Formula	Symmetry	Case	Theory	Remark	Critical engineering strain ε_c at peak tensile stress [%]
cubic VN	Fm-3m	[111] tensile deformation with full transverse and shear relaxation	GGA-PBEsol	not checked against measurements; in r2SCAN the structure is unstable, or nearly so, even before it's strained; another distortion may set in much earlier; earlier instabilities weren't tested	52.5
hexagonal GaP	P6_3mc	WZ, [0001] tension, other σ_ij = 0	r2SCAN meta-GGA	not checked against measurements	15
hexagonal WC	P-6m2	WC-type, uniaxial tension along [2-1-13], other stress components relaxed	GGA-PBEsol	not checked against measurements; in r2SCAN an instability sets in before the peak	17.5
hexagonal WS2	P6_3/mmc	2H structure, tensile strain applied along [0001], other strain components free to relax	optB88-vdW	not checked against measurements	11